Calculated properties

GaAl<sub>2</sub>BN<sub>4</sub> (space group #6) / DFT-PBE / lattice constant a: 4.890 angstrom / length of lattice vector b: 3.023 angstrom / c: 5.241 angstrom / ρ<sub>calc</sub>: 4.083 g/cm3 / average nearest-neighbour interatomic distance: 1.748 angstrom / conventional-cell β: 90.28 deg
PtS2 (space group P-3m1) / PBE+D3(BJ) / C<sub>44</sub>: 49.07 GPa